DFT results

- potassium neodymium double tungstate (KNdW2O8) [C2/m], at 600 K: DFT-r2SCAN 100 × F_cubic/F_harmonic at classical thermal displacements 20, percent of heat-carrying phonon scattering due to four-phonon processes 12, tunnelling contribution as a percentage of thermal conductivity 27
- SrAl2As2O7 [R32], at 300 K: DFT-r2SCAN 100 × F_cubic/F_harmonic at classical thermal displacements 15, percent of heat-carrying phonon scattering due to four-phonon processes 11, tunnelling contribution as a percentage of thermal conductivity 5
- NaY3SiS7 [P6_3], at 300 K: DFT-r2SCAN 100 × F_cubic/F_harmonic at classical thermal displacements 16, percent of heat-carrying phonon scattering due to four-phonon processes 5, tunnelling contribution as a percentage of thermal conductivity 15
- Pd(SeO3)2 [P2_1/c], at 300 K: DFT-r2SCAN 100 × F_cubic/F_harmonic at classical thermal displacements 14, percent of heat-carrying phonon scattering due to four-phonon processes 7, tunnelling contribution as a percentage of thermal conductivity 2
- IrIn3 [Pnma], at 300 K: DFT-r2SCAN 100 × F_cubic/F_harmonic at classical thermal displacements 20, percent of heat-carrying phonon scattering due to four-phonon processes 7, tunnelling contribution as a percentage of thermal conductivity 10
- Ru2Al3 [I4/mmm], at 600 K: DFT-r2SCAN 100 × F_cubic/F_harmonic at classical thermal displacements 18, percent of heat-carrying phonon scattering due to four-phonon processes 7, tunnelling contribution as a percentage of thermal conductivity 3
- La2SiO4Se [Pbcm], at 600 K: DFT-r2SCAN 100 × F_cubic/F_harmonic at classical thermal displacements 21, percent of heat-carrying phonon scattering due to four-phonon processes 12, tunnelling contribution as a percentage of thermal conductivity 28
- Cu2HgSiS4 [I-42m], at 300 K: DFT-r2SCAN 100 × F_cubic/F_harmonic at classical thermal displacements 21, percent of heat-carrying phonon scattering due to four-phonon processes 35, tunnelling contribution as a percentage of thermal conductivity 10
- ruthenium diboride (RuB2) [Pmmn], at 300 K: DFT-r2SCAN 100 × F_cubic/F_harmonic at classical thermal displacements 14, percent of heat-carrying phonon scattering due to four-phonon processes 5, tunnelling contribution as a percentage of thermal conductivity 0.00
- MoO(PO4) [Cc], at 300 K: r2SCAN+U 100 × F_cubic/F_harmonic at classical thermal displacements 13, percent of heat-carrying phonon scattering due to four-phonon processes 16, tunnelling contribution as a percentage of thermal conductivity 5
- tellurium(IV) oxide (TeO2) [C2/c], at 600 K: r2SCAN+rVV10 100 × F_cubic/F_harmonic at classical thermal displacements 18, percent of heat-carrying phonon scattering due to four-phonon processes 16, tunnelling contribution as a percentage of thermal conductivity 8
- Ba2Y(BO3)2Cl [P2_1/m], at 300 K: DFT-r2SCAN 100 × F_cubic/F_harmonic at classical thermal displacements 14, percent of heat-carrying phonon scattering due to four-phonon processes 14, tunnelling contribution as a percentage of thermal conductivity 24
- nickel thiogallate (NiGa2S4) [C2], at 300 K: DFT-r2SCAN 100 × F_cubic/F_harmonic at classical thermal displacements 19, percent of heat-carrying phonon scattering due to four-phonon processes 8, tunnelling contribution as a percentage of thermal conductivity 3
- Sr6ZrO8 [Fm-3m], at 300 K: DFT-r2SCAN 100 × F_cubic/F_harmonic at classical thermal displacements 16, percent of heat-carrying phonon scattering due to four-phonon processes 5, tunnelling contribution as a percentage of thermal conductivity 8
- Sr2La2O5 [Cmce], at 300 K: DFT-r2SCAN 100 × F_cubic/F_harmonic at classical thermal displacements 13, percent of heat-carrying phonon scattering due to four-phonon processes 10, tunnelling contribution as a percentage of thermal conductivity 25
- Sr2BiVO6 [Cmc2_1], at 300 K: DFT-r2SCAN 100 × F_cubic/F_harmonic at classical thermal displacements 15, percent of heat-carrying phonon scattering due to four-phonon processes 15, tunnelling contribution as a percentage of thermal conductivity 18
- GeIrTe [P2_1/c], at 600 K: DFT-r2SCAN 100 × F_cubic/F_harmonic at classical thermal displacements 19, percent of heat-carrying phonon scattering due to four-phonon processes 6, tunnelling contribution as a percentage of thermal conductivity 2
- Ca2PtO4 [Cmmm], at 300 K: DFT-r2SCAN 100 × F_cubic/F_harmonic at classical thermal displacements 16, percent of heat-carrying phonon scattering due to four-phonon processes 5, tunnelling contribution as a percentage of thermal conductivity 1
- Ni2Te3O8 [C2/c], at 600 K: r2SCAN+U 100 × F_cubic/F_harmonic at classical thermal displacements 21, percent of heat-carrying phonon scattering due to four-phonon processes 12, tunnelling contribution as a percentage of thermal conductivity 26
- CaPdIrO6 [P-31c], at 600 K: DFT-r2SCAN 100 × F_cubic/F_harmonic at classical thermal displacements 20, percent of heat-carrying phonon scattering due to four-phonon processes 8, tunnelling contribution as a percentage of thermal conductivity 6
- rock-salt strontium polonide, at 300 K: r2SCAN+rVV10 100 × F_cubic/F_harmonic at classical thermal displacements 20, percent of heat-carrying phonon scattering due to four-phonon processes 14, tunnelling contribution as a percentage of thermal conductivity 1
- Mg2ZnBi2 [Ibam], at 300 K: r2SCAN+rVV10 100 × F_cubic/F_harmonic at classical thermal displacements 26, percent of heat-carrying phonon scattering due to four-phonon processes 14, tunnelling contribution as a percentage of thermal conductivity 11
- trisodium hexachlororhodate (Na3RhCl6) [P-31c], at 300 K: DFT-r2SCAN 100 × F_cubic/F_harmonic at classical thermal displacements 23, percent of heat-carrying phonon scattering due to four-phonon processes 14, tunnelling contribution as a percentage of thermal conductivity 26
- CoAl2Cr3S8 [R3m], at 300 K: DFT-r2SCAN 100 × F_cubic/F_harmonic at classical thermal displacements 16, percent of heat-carrying phonon scattering due to four-phonon processes 4, tunnelling contribution as a percentage of thermal conductivity 1